First-principles data

[DFT (r2SCAN)] RuY4Ge8 [Pmm2, no. 25]: dip position in the reflection spectrum = 460 nm, reflectance at the dip minimum = 44 %